Relaxed structures from a DFT study of an O vacancy near the interface of amorphous Al2O3 on monolayer MoS2

They can include metastable forms and reference structures, such as a clean host or a free molecule. Learned potentials proposed many of the starting structures, and made any amorphous part.

A reaction's end (Al60H10Mo16O93S32), relaxed in r2SCAN+rVV10:
211
Lattice="12.6898 0 0 0 10.9897 0 0 0 19.6064" pbc="T T T"
S 3.609 1.575 1.542
S 6.775 1.578 1.534
S 9.949 1.578 1.534
S 5.19 4.321 1.536
S 8.358 4.325 1.527
S 11.543 4.326 1.522
S 0.441 7.079 1.516
S 3.616 7.066 1.529
S 6.774 7.07 1.535
S 9.938 7.083 1.522
S 2.036 9.815 1.544
S 5.195 9.816 1.533
S 8.359 9.82 1.53
S 11.516 9.822 1.544
S 0.414 1.588 1.604
S 2.02 4.329 1.552
Mo 2.024 0.659 3.102
Mo 5.194 0.656 3.094
Mo 8.359 0.66 3.088
Mo 11.526 0.657 3.107
Mo 0.429 3.429 3.119
Mo 3.609 3.408 3.102
Mo 6.778 3.409 3.095
Mo 9.952 3.421 3.084
Mo 5.193 6.148 3.096
Mo 2.024 6.163 3.087
Mo 8.364 6.154 3.085
Mo 11.536 6.167 3.065
Mo 0.427 8.903 3.082
Mo 3.616 8.892 3.091
Mo 6.779 8.905 3.092
Mo 9.942 8.908 3.095
S 9.944 1.591 4.638
S 11.526 4.365 4.629
S 0.428 7.072 4.636
S 6.782 7.071 4.65
S 9.953 7.073 4.637
S 2.017 9.798 4.631
S 0.431 1.582 4.668
S 3.612 1.566 4.652
S 6.779 1.575 4.655
S 2.025 4.342 4.661
S 5.195 4.319 4.66
S 8.368 4.327 4.651
S 3.607 7.065 4.654
S 5.192 9.814 4.652
S 8.36 9.822 4.657
S 11.536 9.813 4.655
H 8.174 7.086 6.804
H 3.007 0.118 6.969
H 8.878 1.439 7.007
O 11.404 3.326 7.259
H 3.29 2.304 7.422
H 3.555 8.571 7.418
O 2.3 2.548 7.472
O 2.242 10.866 7.505
O 11.444 6.365 7.717
O 8.406 6.948 7.735
O 0.604 8.634 7.713
O 10.514 9.045 7.712
O 9.406 1.421 7.807
O 4.806 2.105 7.794
O 12.363 0.54 7.871
Al 11.144 1.847 8.035
O 6.629 4.622 7.976
O 0.933 5.207 8.037
O 5.456 10.111 7.982
O 3.811 4.833 8.095
Al 2.254 9.164 8.118
Al 11.891 4.669 8.17
Al 10.11 7.463 8.22
Al 11.951 9.79 8.238
Al 0.426 6.927 8.273
Al 1.332 1.27 8.366
Al 5.253 3.687 8.421
Al 2.17 4.026 8.507
H 2.378 7.076 8.54
O 5.579 7.182 8.545
Al 5.529 0.721 8.598
Al 7.06 6.111 8.654
Al 3.932 6.464 8.753
Al 5.692 8.871 9.146
O 7.016 1.359 9.235
O 0.6 2.726 9.311
Al 8.773 1.554 9.521
O 10.735 1.94 9.787
O 2.266 0.947 9.873
O 11.528 4.652 9.908
O 10.025 7.139 9.922
O 2.046 9.39 9.89
O 0.055 7.228 9.974
O 12.038 9.926 10.03
O 9.373 0.032 10.233
O 5.356 3.537 10.231
O 2.757 3.763 10.16
O 4.926 0.449 10.322
O 6.924 9.308 10.328
O 7.517 6.251 10.361
O 3.786 6.256 10.523
O 4.454 8.853 10.489
Al 3.279 10.637 10.527
O 8.187 2.746 10.727
Al 11.874 3.037 10.747
Al 11.113 0.258 10.849
Al 1.815 2.416 10.773
Al 11.425 6.24 10.764
Al 6.389 2.111 10.874
Al 0.498 8.742 10.852
Al 4.047 4.535 11.151
Al 8.245 10.113 11.166
O 12.495 1.245 11.443
Al 8.903 7.178 11.37
Al 3.428 7.724 11.513
Al 5.652 10.114 11.586
O 7.088 0.316 11.942
O 0.62 3.356 11.877
Al 6.804 5.695 11.859
O 9.221 8.852 11.899
O 1.732 7.966 12.01
O 10.659 3.47 12.15
O 10.155 6.139 12.11
Al 8.906 3.259 12.203
O 3.783 10.323 12.235
O 2.578 1.789 12.349
O 12.525 5.756 12.287
O 5.283 5.075 12.401
O 12.057 8.478 12.356
O 5.917 2.387 12.621
O 2.894 4.483 12.646
O 10.589 10.878 12.573
O 7.697 4.416 12.742
O 7.716 6.894 12.798
Al 0.692 1.714 12.952
O 6.143 9.19 13.033
Al 1.037 4.557 13.143
Al 0.477 7.23 13.141
Al 10.588 9.179 13.126
Al 10.968 4.951 13.154
O 4.033 7.322 13.168
O 8.807 1.896 13.283
Al 3.064 0.09 13.612
Al 7.08 1.336 13.632
O 1.303 0.141 13.732
Al 3.162 2.864 13.727
Al 10.309 1.145 13.752
Al 6.05 3.892 13.78
Al 3.504 5.746 13.913
Al 4.873 8.615 14.05
Al 8.112 5.789 14.137
O 1.625 6.04 14.086
O 11.971 1.671 14.157
O 1.442 3.017 14.258
O 12.194 4.477 14.402
O 9.628 4.822 14.357
O 9.445 8.709 14.526
O 3.752 1.385 14.617
O 4.311 4.003 14.566
O 12.098 7.225 14.698
O 6.562 5.327 14.836
Al 7.526 9.217 14.784
O 3.609 9.707 14.761
O 6.98 10.968 14.793
O 6.842 2.676 14.867
O 11.671 9.831 14.903
Al 0.221 0.06 15.094
O 9.782 0.529 15.275
O 6.002 8.377 15.389
Al 12.573 2.934 15.462
O 3.759 6.123 15.665
Al 12.67 5.734 15.759
O 8.447 6.636 15.755
Al 10.08 7.238 15.835
Al 12.532 8.464 15.988
Al 9.859 4.436 16.105
O 1.131 9.712 16.14
Al 10.03 9.904 16.082
O 0.488 1.37 16.296
O 10.782 2.925 16.314
Al 4.09 1.51 16.353
Al 4.274 4.532 16.406
Al 2.878 9.675 16.351
O 10.952 5.778 16.467
O 8.245 9.701 16.468
Al 6.965 2.841 16.633
O 0.615 4.225 16.602
Al 7.032 5.583 16.606
Al 7.065 0.109 16.65
Al 9.835 1.494 16.742
O 0.961 7.071 16.658
O 3.303 3.028 16.776
O 8.282 4.216 16.84
O 10.906 8.453 16.809
O 5.724 1.388 16.896
Al 2.691 6.762 16.941
O 5.833 4.183 17.067
Al 5.537 8.194 17.084
O 3.021 0.278 17.162
O 8.139 1.528 17.179
O 3.625 8.301 17.2
O 10.564 0.089 17.541
Al 1.98 3.852 17.607
O 6.258 6.773 17.627
O 5.931 9.879 17.646
Al 1.392 0.85 17.689
O 2.94 5.283 17.861
H 11.345 10.938 18.108
H 5.328 10.339 18.24
O 1.552 2.422 18.598
O 0.391 10.863 18.695
H 0.632 10.001 19.038
H 1.006 2.419 19.405

A reaction's end (Al60H10Mo16O93S32), relaxed in HSE06+D3(BJ):
211
Lattice="12.6898 0 0 0 10.9897 0 0 0 19.6064" pbc="T T T"
S 3.644 1.707 1.516
S 6.824 1.704 1.507
S 9.997 1.7 1.532
S 2.045 4.44 1.546
S 5.229 4.441 1.509
S 8.41 4.445 1.514
S 11.585 4.447 1.528
S 0.472 7.2 1.513
S 3.65 7.186 1.507
S 6.823 7.188 1.509
S 9.988 7.202 1.519
S 2.069 9.94 1.538
S 5.235 9.94 1.506
S 8.413 9.941 1.513
S 11.552 9.942 1.549
S 0.446 1.715 1.6
Mo 5.235 0.789 3.041
Mo 5.236 6.269 3.045
Mo 6.826 9.025 3.042
Mo 2.068 0.793 3.066
Mo 8.4 0.782 3.052
Mo 11.564 0.776 3.09
Mo 0.467 3.55 3.104
Mo 3.649 3.532 3.063
Mo 6.819 3.532 3.052
Mo 9.993 3.541 3.064
Mo 2.06 6.281 3.05
Mo 8.406 6.275 3.051
Mo 11.577 6.285 3.051
Mo 0.463 9.023 3.062
Mo 3.661 9.015 3.051
Mo 9.983 9.025 3.074
S 0.476 1.699 4.623
S 3.661 1.697 4.591
S 6.814 1.701 4.589
S 9.975 1.708 4.596
S 5.238 4.446 4.593
S 8.4 4.448 4.597
S 2.073 4.465 4.613
S 11.563 4.481 4.601
S 0.474 7.192 4.594
S 3.653 7.176 4.577
S 6.819 7.195 4.585
S 9.987 7.188 4.595
S 2.064 9.935 4.569
S 5.249 9.949 4.568
S 8.392 9.943 4.599
S 11.573 9.929 4.617
H 3.57 8.775 6.415
H 2.205 10.597 6.713
H 8.245 7.056 6.815
H 4.07 9.226 6.759
H 8.885 1.529 6.995
O 11.395 3.359 7.265
H 3.263 2.304 7.428
O 2.28 2.592 7.443
O 8.461 6.931 7.746
O 10.632 9.004 7.715
O 2.254 10.752 7.664
O 12.345 0.552 7.845
O 9.388 1.446 7.803
O 4.76 2.14 7.827
O 11.488 6.348 7.761
O 0.739 8.656 7.898
O 6.668 4.616 7.993
Al 11.141 1.881 8.061
O 3.867 4.955 8.087
O 1.013 5.297 8.068
Al 11.978 4.641 8.214
Al 10.156 7.452 8.246
O 5.091 10.038 8.248
Al 1.313 1.281 8.308
Al 0.4 6.97 8.331
Al 12.033 9.795 8.276
Al 5.262 3.725 8.42
Al 2.291 4.131 8.408
Al 2.412 9.102 8.539
O 5.646 7.192 8.613
Al 5.343 0.71 8.679
Al 7.092 6.109 8.664
Al 3.896 6.649 8.764
O 6.929 1.242 9.211
O 0.465 2.725 9.257
Al 5.637 8.815 9.341
Al 8.684 1.474 9.494
O 2.264 1.098 9.775
O 10.676 1.906 9.797
O 11.537 4.654 9.929
O 10.065 7.14 9.946
O 0.113 7.237 10.046
O 2.698 3.837 10.094
O 12.055 9.914 10.061
O 5.303 3.522 10.217
O 9.342 10.975 10.224
O 2.122 9.593 10.261
O 7.573 6.206 10.366
O 6.942 9.321 10.37
O 4.88 0.601 10.469
O 3.693 6.254 10.528
Al 1.708 2.526 10.649
O 8.092 2.637 10.721
Al 11.804 3.007 10.732
Al 11.078 0.227 10.832
Al 11.451 6.237 10.785
O 4.633 8.688 10.819
Al 3.173 0.138 10.92
Al 6.262 2.034 10.852
Al 0.528 8.772 10.957
Al 4.017 4.556 11.11
Al 8.255 10.082 11.217
O 12.457 1.207 11.419
Al 8.923 7.131 11.38
Al 3.41 7.669 11.601
Al 5.661 9.985 11.737
O 0.577 3.315 11.836
Al 6.823 5.643 11.836
O 9.217 8.8 11.92
O 7.08 0.193 12.057
O 2.578 1.702 12.148
O 10.603 3.415 12.116
O 10.175 6.105 12.114
O 1.726 7.905 12.126
Al 8.857 3.162 12.169
O 5.293 5.037 12.344
O 12.522 5.696 12.29
O 12.05 8.437 12.38
O 3.907 10.383 12.408
O 5.884 2.322 12.615
O 2.875 4.417 12.622
O 10.563 10.824 12.552
O 7.684 4.345 12.731
O 7.733 6.812 12.798
Al 0.697 1.632 12.886
Al 1.008 4.472 13.12
Al 10.947 4.876 13.125
Al 10.579 9.133 13.139
Al 0.438 7.159 13.153
O 6.201 9.055 13.189
O 8.796 1.835 13.286
O 3.99 7.211 13.285
Al 7.063 1.269 13.634
Al 3.179 2.745 13.614
O 1.352 0.074 13.702
Al 10.304 1.084 13.733
Al 6.065 3.834 13.709
Al 3.098 10.878 13.829
Al 3.405 5.646 13.968
O 11.986 1.571 14.115
O 1.461 2.896 14.148
Al 8.106 5.711 14.133
O 1.563 5.918 14.128
Al 4.89 8.456 14.151
O 12.183 4.363 14.349
O 9.625 4.753 14.332
O 4.32 3.903 14.474
O 9.442 8.648 14.53
O 3.706 1.323 14.642
O 12.063 7.15 14.684
O 6.822 2.626 14.843
O 6.542 5.261 14.836
Al 7.462 9.169 14.768
O 6.931 10.926 14.821
O 3.629 9.551 14.892
O 11.688 9.755 14.867
Al 0.226 10.981 15.049
O 9.785 0.442 15.243
Al 12.579 2.849 15.412
O 5.999 8.273 15.488
Al 0.021 5.657 15.699
O 8.475 6.542 15.742
O 3.65 5.904 15.772
Al 10.117 7.15 15.781
Al 12.527 8.398 15.974
Al 9.887 4.359 16.067
O 1.132 9.65 16.13
Al 9.997 9.813 16.055
O 0.497 1.299 16.244
Al 4.417 4.366 16.229
O 10.788 2.834 16.267
Al 4.072 1.46 16.387
O 10.986 5.688 16.427
O 8.218 9.642 16.448
O 0.66 4.135 16.505
Al 2.859 9.557 16.467
Al 6.997 2.767 16.602
Al 7.08 5.516 16.61
O 0.953 7.023 16.612
Al 7.046 0.041 16.654
Al 9.835 1.409 16.705
O 3.353 3.037 16.792
O 8.315 4.133 16.81
O 10.899 8.378 16.777
O 5.714 1.329 16.896
O 5.885 4.106 17.065
Al 2.636 6.64 17.066
O 3 0.218 17.178
O 8.141 1.454 17.151
Al 5.553 8.098 17.173
O 3.618 8.172 17.28
O 10.543 0.007 17.515
Al 1.984 3.844 17.603
Al 1.363 0.807 17.662
O 6.307 6.677 17.666
O 5.93 9.798 17.696
H 11.33 10.861 18.068
O 2.648 5.315 18.159
H 5.412 10.23 18.378
O 1.548 2.378 18.543
O 0.35 10.834 18.657
H 0.635 10.078 19.163
H 1.028 2.381 19.361

A reaction's end (Al60H10Mo16O93S32), relaxed in HSE06+D3(BJ):
211
Lattice="12.6898 0 0 0 10.9897 0 0 0 19.6064" pbc="T T T"
S 0.461 1.605 1.648
S 3.651 1.59 1.596
S 6.818 1.592 1.589
S 9.993 1.591 1.591
S 2.063 4.342 1.606
S 5.233 4.334 1.592
S 8.402 4.338 1.584
S 11.586 4.34 1.58
S 0.483 7.09 1.575
S 3.658 7.077 1.585
S 6.817 7.082 1.591
S 9.983 7.095 1.58
S 2.073 9.829 1.597
S 5.238 9.831 1.585
S 8.403 9.833 1.586
S 11.56 9.835 1.601
Mo 2.067 0.675 3.134
Mo 5.236 0.669 3.128
Mo 8.403 0.673 3.123
Mo 11.572 0.672 3.14
Mo 3.652 3.421 3.137
Mo 6.821 3.422 3.131
Mo 9.996 3.434 3.121
Mo 2.067 6.176 3.124
Mo 5.235 6.162 3.132
Mo 8.407 6.167 3.121
Mo 11.58 6.179 3.105
Mo 0.47 8.915 3.12
Mo 3.659 8.906 3.122
Mo 6.822 8.918 3.126
Mo 9.986 8.921 3.132
Mo 0.473 3.442 3.152
S 11.571 4.375 4.647
S 2.062 9.813 4.643
S 0.475 1.595 4.678
S 3.654 1.579 4.665
S 6.821 1.588 4.668
S 9.988 1.602 4.653
S 5.237 4.333 4.673
S 8.411 4.339 4.666
S 2.068 4.354 4.676
S 0.472 7.085 4.653
S 3.65 7.082 4.669
S 6.825 7.086 4.663
S 9.996 7.085 4.653
S 5.234 9.827 4.664
S 8.402 9.835 4.671
S 11.579 9.828 4.669
H 8.174 7.075 6.817
H 2.994 0.096 7.002
H 8.888 1.468 7.02
O 11.408 3.317 7.277
H 3.288 2.298 7.454
O 2.303 2.537 7.497
H 3.556 8.588 7.468
O 2.222 10.854 7.524
O 11.444 6.345 7.731
O 8.403 6.939 7.744
O 0.597 8.62 7.732
O 10.52 9.023 7.73
O 9.406 1.431 7.821
O 4.808 2.111 7.812
O 12.355 0.531 7.889
O 6.612 4.636 7.988
O 5.462 10.124 7.977
Al 11.146 1.844 8.055
O 3.803 4.833 8.112
O 0.934 5.2 8.058
Al 2.237 9.156 8.144
Al 11.898 4.653 8.188
Al 10.111 7.444 8.23
Al 0.414 6.915 8.289
Al 11.947 9.78 8.255
Al 1.325 1.262 8.383
Al 5.247 3.692 8.433
Al 2.17 4.019 8.521
H 2.375 7.069 8.541
Al 5.524 0.725 8.612
O 5.565 7.189 8.553
Al 7.047 6.12 8.664
Al 3.925 6.462 8.769
Al 5.664 8.884 9.142
O 7.009 1.368 9.251
O 0.596 2.718 9.32
Al 8.77 1.549 9.532
O 10.731 1.927 9.8
O 2.251 0.935 9.889
O 11.527 4.637 9.919
O 10.016 7.112 9.927
O 2.025 9.382 9.909
O 0.039 7.218 9.983
O 12.03 9.922 10.043
O 9.364 0.026 10.235
O 5.355 3.546 10.239
O 2.757 3.748 10.168
O 4.906 0.429 10.314
O 6.898 9.317 10.321
O 7.501 6.255 10.368
O 3.766 6.252 10.531
O 4.426 8.851 10.48
Al 3.266 10.623 10.53
O 8.196 2.752 10.727
Al 1.808 2.408 10.779
Al 11.871 3.024 10.758
Al 11.414 6.223 10.767
Al 11.105 0.256 10.851
Al 6.407 2.137 10.873
Al 0.479 8.731 10.86
Al 4.038 4.533 11.152
Al 8.227 10.107 11.156
O 12.48 1.249 11.449
Al 8.897 7.163 11.371
Al 3.403 7.727 11.507
Al 5.643 10.125 11.573
O 7.083 0.316 11.933
O 0.617 3.348 11.878
Al 6.793 5.697 11.863
O 9.204 8.843 11.881
O 1.711 7.957 12.01
O 10.656 3.463 12.147
O 10.149 6.129 12.112
Al 8.907 3.26 12.207
O 3.774 10.319 12.232
O 12.512 5.74 12.283
O 2.567 1.783 12.352
O 5.271 5.081 12.4
O 12.04 8.462 12.353
O 5.924 2.389 12.606
O 2.887 4.473 12.642
O 10.58 10.866 12.564
O 7.687 4.412 12.726
O 7.714 6.884 12.795
Al 0.684 1.715 12.954
O 6.136 9.193 13.011
Al 1.028 4.549 13.142
Al 10.966 4.939 13.145
Al 0.459 7.213 13.13
Al 10.57 9.168 13.107
O 4.017 7.329 13.155
O 8.809 1.889 13.27
Al 3.049 0.101 13.596
Al 7.083 1.336 13.61
O 1.292 0.144 13.724
Al 10.307 1.135 13.737
Al 3.147 2.863 13.723
Al 6.044 3.884 13.766
Al 3.5 5.743 13.887
Al 4.856 8.632 14.018
Al 8.112 5.768 14.119
O 1.614 6.034 14.065
O 11.961 1.664 14.151
O 1.43 3.013 14.252
O 9.62 4.794 14.334
O 12.187 4.468 14.392
O 4.308 3.992 14.547
O 9.434 8.704 14.502
O 3.741 1.387 14.601
O 12.076 7.212 14.684
O 3.6 9.718 14.74
O 6.838 2.669 14.844
O 6.562 5.315 14.815
Al 7.51 9.222 14.751
O 6.972 10.968 14.763
O 11.662 9.825 14.89
Al 0.212 0.052 15.083
O 9.774 0.519 15.253
O 5.989 8.381 15.351
Al 12.557 2.925 15.452
O 3.749 6.107 15.634
Al 12.655 5.724 15.744
O 8.457 6.611 15.725
Al 10.083 7.226 15.799
Al 12.518 8.458 15.967
Al 10.017 9.891 16.05
Al 9.846 4.427 16.083
O 1.121 9.698 16.106
O 0.474 1.362 16.285
Al 4.081 1.505 16.332
O 10.765 2.915 16.298
Al 2.863 9.673 16.322
Al 4.269 4.525 16.376
O 10.941 5.764 16.445
O 8.23 9.698 16.43
Al 7.055 0.106 16.613
Al 6.955 2.833 16.605
O 0.6 4.215 16.587
Al 7.026 5.57 16.578
O 0.949 7.06 16.628
Al 9.821 1.481 16.716
O 3.298 3.024 16.752
O 8.271 4.205 16.819
O 10.89 8.441 16.779
O 5.714 1.379 16.868
Al 2.678 6.752 16.899
O 5.825 4.175 17.041
Al 5.527 8.186 17.04
O 3.006 0.275 17.137
O 8.126 1.52 17.148
O 3.613 8.291 17.155
O 10.546 0.077 17.516
Al 1.976 3.848 17.575
O 6.251 6.77 17.579
O 5.924 9.865 17.612
Al 1.386 0.856 17.674
O 2.927 5.279 17.825
H 11.321 10.924 18.082
H 5.335 10.319 18.216
O 1.562 2.428 18.584
O 0.389 10.864 18.668
H 0.693 10.125 19.189
H 1.03 2.425 19.394

A reaction's end (Al60H8Mo16O93S32), relaxed in HSE06+D3(BJ):
209
Lattice="12.6898 0 0 0 10.9897 0 0 0 19.6064" pbc="T T T"
S 0.453 1.739 1.636
S 3.65 1.728 1.577
S 6.815 1.725 1.574
S 9.989 1.723 1.579
S 2.053 4.468 1.601
S 5.228 4.468 1.578
S 8.4 4.469 1.571
S 11.584 4.471 1.572
S 0.479 7.218 1.565
S 3.653 7.207 1.575
S 6.813 7.213 1.58
S 9.98 7.224 1.571
S 2.073 9.958 1.59
S 5.236 9.961 1.577
S 8.401 9.962 1.575
S 11.55 9.962 1.591
Mo 2.066 0.814 3.116
Mo 5.232 0.805 3.113
Mo 8.399 0.804 3.11
Mo 11.566 0.8 3.128
Mo 0.467 3.573 3.147
Mo 3.648 3.553 3.125
Mo 6.818 3.554 3.117
Mo 9.992 3.565 3.111
Mo 2.063 6.306 3.115
Mo 5.231 6.293 3.121
Mo 8.403 6.297 3.11
Mo 11.577 6.308 3.097
Mo 0.46 9.044 3.108
Mo 3.66 9.035 3.115
Mo 6.821 9.049 3.117
Mo 9.982 9.05 3.124
S 3.651 1.716 4.649
S 9.983 1.732 4.639
S 11.564 4.504 4.644
S 0.467 7.216 4.645
S 9.992 7.213 4.644
S 2.057 9.952 4.616
S 0.471 1.723 4.664
S 6.816 1.722 4.654
S 2.066 4.485 4.667
S 5.234 4.463 4.661
S 8.406 4.469 4.654
S 3.648 7.211 4.66
S 6.821 7.214 4.653
S 5.235 9.964 4.654
S 8.399 9.968 4.66
S 11.573 9.958 4.659
H 2.104 10.604 6.657
H 8.279 7.051 6.792
H 8.888 1.562 6.962
O 11.401 3.367 7.257
H 3.254 2.31 7.395
O 2.276 2.61 7.413
O 2.249 10.799 7.591
O 11.528 6.359 7.735
O 8.493 6.926 7.724
O 10.688 9.001 7.691
O 12.35 0.561 7.817
O 9.382 1.452 7.773
O 4.747 2.124 7.801
O 0.823 8.68 7.898
Al 11.139 1.883 8.043
O 6.683 4.605 7.967
O 3.89 4.938 8.05
O 1.042 5.309 8.051
Al 12.005 4.651 8.196
Al 10.193 7.455 8.22
Al 1.313 1.296 8.274
Al 0.445 6.995 8.302
Al 12.092 9.795 8.251
O 4.785 9.995 8.346
Al 5.277 3.708 8.388
Al 2.311 4.137 8.383
Al 2.56 9.191 8.5
Al 7.115 6.103 8.631
O 5.669 7.187 8.585
Al 5.261 0.683 8.676
Al 3.916 6.637 8.703
O 6.894 1.168 9.154
O 0.465 2.726 9.234
Al 5.577 8.789 9.344
Al 8.646 1.43 9.442
O 2.272 1.098 9.737
O 10.68 1.888 9.777
O 11.55 4.655 9.906
O 10.088 7.136 9.918
O 0.139 7.237 10.018
O 12.085 9.917 10.035
O 2.705 3.828 10.068
O 5.309 3.506 10.183
O 2.172 9.599 10.239
O 9.34 10.953 10.178
O 7.593 6.192 10.333
O 6.913 9.347 10.3
O 4.868 0.63 10.47
O 3.692 6.239 10.478
Al 1.707 2.52 10.619
O 8.066 2.592 10.671
Al 11.807 3.001 10.7
Al 11.084 0.222 10.793
Al 6.237 2.004 10.824
Al 11.475 6.24 10.759
Al 3.166 0.15 10.916
O 4.657 8.637 10.86
Al 0.56 8.773 10.918
Al 4.024 4.546 11.077
Al 8.242 10.066 11.166
Al 8.937 7.112 11.345
O 12.466 1.197 11.393
Al 3.413 7.626 11.59
Al 5.66 9.963 11.739
O 0.579 3.307 11.81
Al 6.835 5.625 11.798
O 9.204 8.788 11.874
O 7.076 0.167 12.034
O 2.577 1.692 12.117
Al 8.851 3.131 12.111
O 10.595 3.405 12.075
O 10.194 6.104 12.089
O 1.735 7.898 12.105
O 5.304 5.022 12.304
O 12.536 5.689 12.262
O 12.056 8.429 12.342
O 3.924 10.388 12.396
O 10.567 10.81 12.512
O 5.885 2.306 12.591
O 2.881 4.409 12.597
O 7.694 4.322 12.687
O 7.745 6.791 12.761
Al 0.701 1.62 12.859
Al 1.011 4.461 13.093
Al 10.948 4.859 13.09
Al 0.439 7.155 13.125
Al 10.574 9.117 13.087
O 8.799 1.813 13.24
O 6.213 9.027 13.179
O 3.991 7.181 13.277
Al 7.068 1.254 13.607
Al 3.184 2.731 13.587
O 1.362 0.063 13.68
Al 10.309 1.067 13.697
Al 6.074 3.821 13.676
Al 3.106 10.86 13.819
Al 3.399 5.625 13.96
O 11.991 1.557 14.089
O 1.466 2.883 14.12
Al 8.116 5.697 14.1
O 1.561 5.902 14.112
Al 4.895 8.429 14.138
O 12.186 4.348 14.316
O 9.631 4.741 14.302
O 4.325 3.892 14.448
O 9.45 8.638 14.488
O 3.707 1.312 14.624
O 12.07 7.145 14.656
Al 7.466 9.155 14.743
O 6.833 2.614 14.812
O 6.552 5.246 14.801
O 11.694 9.75 14.85
O 6.931 10.912 14.795
O 3.635 9.531 14.877
Al 0.235 10.972 15.028
O 9.784 0.434 15.209
Al 12.584 2.838 15.385
O 6.003 8.259 15.475
Al 0.033 5.647 15.664
O 8.481 6.534 15.706
Al 10.126 7.138 15.745
O 3.646 5.881 15.764
Al 9.897 4.347 16.035
Al 12.532 8.389 15.951
Al 10.009 9.802 16.015
O 1.139 9.64 16.11
O 0.505 1.29 16.224
O 10.796 2.822 16.238
Al 4.424 4.347 16.206
Al 4.075 1.447 16.369
O 10.995 5.676 16.392
O 8.228 9.63 16.415
O 0.668 4.123 16.475
Al 2.863 9.541 16.453
Al 7.054 0.028 16.626
Al 7.007 2.755 16.571
Al 7.089 5.506 16.578
O 0.958 7.014 16.587
Al 9.841 1.398 16.672
O 10.901 8.364 16.746
O 3.357 3.026 16.777
O 8.324 4.123 16.778
O 5.72 1.317 16.869
O 5.895 4.093 17.034
O 8.148 1.442 17.122
Al 2.635 6.625 17.057
O 3.004 0.206 17.162
Al 5.561 8.084 17.16
O 3.624 8.157 17.267
O 10.554 10.987 17.477
Al 1.364 0.798 17.647
Al 1.983 3.833 17.585
O 6.319 6.661 17.643
O 5.943 9.786 17.681
H 11.33 10.846 18.044
O 2.631 5.305 18.157
H 5.42 10.226 18.353
O 1.549 2.369 18.532
O 0.358 10.824 18.648
H 0.651 10.098 19.192
H 1.045 2.371 19.36
